Calculations on LaAgMgIn4 (space group P4/mmm) with r²SCAN yield a lattice constant a of 4.865 Å, a lattice constant c of 7.508 Å, a density of 6.823 g/cm³ and a mean distance to the nearest neighbour of 2.998 Å.

Calculations on ScAs<sub>3</sub>Se<sub>6</sub> (space group #160) with PET-OMAD-S+D3(BJ) (machine-learned potential) yield a formation energy of -0.50 eV per atom.

With PBEsol, we obtain for rocksalt WC (remark: doubtful) a mean Fermi velocity of 7.452 10⁵ m/s.

With PBEsol, we obtain for YTaN<sub>2</sub>O (space group #46) a lowest optical phonon at the zone centre (negative if imaginary) of 79.26 cm⁻¹, a mean electronic relative permittivity of 10.32 and a long-wavelength refractive index (mean over directions) of 3.212.

Calculations on CSe (space group #198) with rev-vdW-DF2 (remark: without LO-TO splitting) yield a highest zone-center phonon frequency of 901 cm⁻¹.

With HSE06, we obtain for L12 Pt<sub>3</sub>Ag (ε_[001] = +0.8%, uniaxial) (remark: doubtful) a density of states within about 0.2 eV of the Fermi level of 0.642 states/eV per atom.

With PET-OMAD-S (machine-learned potential), we obtain for AlPS<sub>2</sub>TeSe (space group #1) a formation energy of -0.36 eV per atom.

With PBEsol, we obtain for Na<sub>2</sub>AuAs (space group #63) a formation energy of -0.46 eV per atom.

With PBEsol, we obtain for Na<sub>2</sub>LaInTe<sub>4</sub> (space group #10) a volume of 31.8 Å³ per atom.

With PBEsol, we obtain for FeCo<sub>4</sub>Mn (space group #191) (ε_[0001] = +1.2%, uniaxial) (remark: doubtful) a lattice constant a of 3.898 Å, a lattice constant c of 4.900 Å, a density of 8.922 g/cm³, a mean distance to the nearest neighbour of 2.317 Å, a shortest distance from Mn to its first shell of neighbours of 2.450 Å and a longest distance from Mn to its first shell of neighbours of 2.575 Å.

With r2SCAN+rVV10+SOC, we obtain for Ba4Pb2BiAsSb2 (space group Pm) (on the lattice of Ba4Hg2BiAsSb2) a density of states within about 0.2 eV of the Fermi level of 0.180 states/eV per atom.

Calculations on ScZrBi (space group P4/nmm) with HSE06 (remark: without LO-TO splitting) yield a highest zone-center phonon frequency of 241 cm⁻¹.

With HSE06, we obtain for ordered Mg<sub>0.25</sub>Hg<sub>0.75</sub>S<sub>0.5</sub>Te<sub>0.5</sub> (space group #6) ((001) in-plane biaxial strain of -0.8%) a calculated band gap of 0.39 eV.

Calculations on ordered Hg<sub>0.5</sub>Zn<sub>0.5</sub>Se<sub>0.5</sub>S<sub>0.5</sub> (space group #9) (+2.4% strain along [010], no Poisson relaxation) with PBEsol yield a lowest optical phonon at the zone centre (negative if imaginary) of 34.40 cm⁻¹.

With MS2, we obtain for HfZr<sub>2</sub>B<sub>6</sub> (space group #191) a density of states within about 0.2 eV of the Fermi level of 0.095 states/eV per atom.

With HSE06, we obtain for Bi$_4$Al$_3$GaO$_{12}$ (space group P$\bar{1}$) (remark: without LO-TO splitting) a highest zone-center phonon frequency of 712 cm⁻¹.

Calculations on Ta<sub>2</sub>Mo (space group #164) with HSE06 yield a calculated band gap of 0.00 eV.

Calculations on Ba<sub>2</sub>NiCu (space group #160) with PBEsol yield a density of states within about 0.2 eV of the Fermi level of 1.008 states/eV per atom, a mean Fermi velocity of 2.682 10⁵ m/s, a shear modulus (Hill average) of 7.27 GPa, a Young's modulus (Hill average) of 19.31 GPa, an elastic constant C11 of 45.34 GPa and an elastic constant C12 of 17.40 GPa.

Calculations on MgNi<sub>2</sub>Ga (space group #123) with PET-OMat-S (machine-learned potential) yield a formation energy of -0.32 eV per atom.

Calculations on ordered Ga<sub>0.5</sub>Al<sub>0.5</sub>S (space group #187) with LDA (remark: without LO-TO splitting) yield a highest zone-center phonon frequency of 498 cm⁻¹.

Calculations on AlSiTe<sub>3</sub> (space group #12) ((001) in-plane biaxial strain of +1.5%) with r2SCAN+rVV10 yield an energy relative to the unstrained cell of 5.079 meV/atom and a mean in-plane stress, positive in tension of 1.796 GPa.

With PBEsol, we obtain for Mn5Ge (space group Cmmm) (remark: doubtful) a lowest optical phonon at the zone centre (negative if imaginary) of 183.4 cm⁻¹.

With PET-OMAD-S (machine-learned potential), we obtain for Hg<sub>3</sub>S<sub>2</sub>Te (space group #160) a lowest optical phonon at the zone centre (negative if imaginary) of 16.38 cm⁻¹.

Calculations on ScNiSn (space group #186) with PBEsol (remark: without LO-TO splitting) yield a highest zone-center phonon frequency of 247 cm⁻¹.